Calculations on the reaction [C7H5O2]* + MoO2Cl2 → Cl* + [C7H5O2]MoO2Cl at a full inhibitor layer of benzoic acid (bound by PhCOOH + OH* → C7H5O2* + H2O; 3.4 per nm²), less one molecule per cell, on amorphous SiO2 with 4.1 OH per nm² (1.45 nm² cell) with ωB97M-V//r²SCAN+rVV10 (remark: not checked against measurements; a higher saddle may lie on the way; from a constrained structure, not a true saddle; one patch of a glass that a learned potential made; the slab has a lower form) yield a transition-state energy (relative to the separated reactants) of 0.32 eV and an activation barrier (from the adsorbed state) of 1.28 eV. Calculations on the reaction [C6H5N]H* + Y(MeCp)3 → [C6H5N]Y(MeCp)2* + MeCpH (Y(MeCp)3 = tris(methylcyclopentadienyl)yttrium) at a full inhibitor layer of aniline (bound by aniline + OH* → C6H6N* + H2O; 4.2 per nm²), less one molecule per cell, on amorphous HfO₂ with 6.7 OH/nm² (1.19 nm² periodic slab model) with ωB97M-V//r²SCAN+rVV10 (remark: not checked against measurements; one patch of a glass that a learned potential made) yield a reaction energy (from the separated reactants to the adsorbed products) of 0.12 eV. Calculations on the reaction [C4H3S]* + HfCp(NMe2)3 → NMe2* + [C4H3S]Hf(C5H5)(NMe2)2* (HfCp(NMe2)3 = (cyclopentadienyl)tris(dimethylamido)hafnium) at a full inhibitor layer of thiophene (bound by thiophene → C4H3S* + ½ H2; 4.7 per nm²), less one molecule per cell, on Cu(111) (clean surface) (1.48 nm² supercell, gas pressure 10 Pa) with transition-state theory on r²SCAN+rVV10 (remark: not checked against measurements; from a constrained structure, not a true saddle; with estimated vibrations) yield a log10 of the prefactor of the reaction from the adsorbed state in s⁻¹ (250 °C) of 12.7 and a log10 of the rate constant of the reaction from the adsorbed state in s⁻¹ (250 °C) of -11.0. Calculations on the reaction [C6H6N]* + HfCl4 → Cl* + [C6H6N]HfCl3* at a full inhibitor layer of aniline (bound by aniline → C6H6N* + ½ H2; 3.5 per nm²), less one molecule per cell, on W(110), with half a layer of O in threefold hollows (2×1) (1.70 nm² cell, gas at 10 Pa) with transition-state theory on rev-vdW-DF2//r²SCAN+rVV10 (remark: not checked against measurements; from a constrained structure, not a true saddle; other bonds change too; with estimated vibrations) yield a log10 of the reverse rate constant in s⁻¹ (250 °C) of 1.5. Calculations on an inhibitor layer of butanethiol (bound by BuSH → C4H9S* + ½ H2) on H-covered Ru(0001) (1 ML, fcc sites) (in-plane cell area 1.57 nm², areal density of 0.6 molecules/nm²) with r²SCAN+rVV10 (remark: this layer may not form) yield a work function of 4.56 eV. With rev-vdW-DF2//r²SCAN+rVV10, we obtain for the reaction [C4H9S]* + Hf(NMe2)4 → NMe2* + [C4H9S]Hf(NMe2)3 (Hf(NMe2)4 = tetrakis(dimethylamido)hafnium) at a full inhibitor layer of butanethiol (bound by BuSH → C4H9S* + ½ H2; 5.0 per nm²), less one molecule per cell, on Mo(110)-(2×1)-O (0.5 ML, threefold hollow sites) (1.82 nm² periodic slab model) (remark: not checked against measurements; a higher saddle may lie on the way; an inhibitor lifts off the surface, over an unknown barrier; from a constrained structure, not a true saddle; the reference layer relaxed to a lower form) a transition-state energy (relative to the separated reactants) of 2.63 eV and an activation barrier (from the adsorbed state) of 3.24 eV. Calculations on the reaction [C2H5S2]* + Ru(tmm)(CO)3 → [C2H5S2]Ru(tmm)(CO)2* + CO (Ru(tmm)(CO)3 = tricarbonyl(trimethylenemethane)ruthenium) at a full inhibitor layer of 1,2-ethanedithiol (bound by ethanedithiol → C2H5S2* + ½ H2; 3.4 per nm²), less one molecule per cell, on bare TiN(100) (1.78 nm² cell) with optB88-vdW//r²SCAN+rVV10 (remark: not checked against measurements; other bonds change too; the reference layer relaxed to a lower form) yield a reaction energy (from the separated reactants to the adsorbed products) of -0.30 eV and a reaction energy (from the separated reactants to the separated products) of -0.04 eV. With r²SCAN+rVV10, we obtain for H2 adsorbed on β-Si3N4(0001) with 6.0 OH and 6.0 NH per nm², carrying the product of O-H* + MoCp2H2 → O-MoH(C5H5)2* + H2 (1.50 nm² cell) (remark: the slab has a lower form) a shortest distance from the molecule's H to the surface's H of 2.43 Å and a net Bader charge of the adsorbed molecule of 0.00 e.